DFT results

Calculations on H at the Σ17 (410)[001] symmetric tilt grain boundary in fcc Cu (most stable site, one solute atom per 0.79 nm²) with r2SCAN yield a smallest H-Cu spacing around the H solute of 1.77 Å, an atoms-in-molecules (AIM) charge of the H solute atom of -0.29 e and a V$_{Voronoi}$ of the H solute of 7.2 Å^3.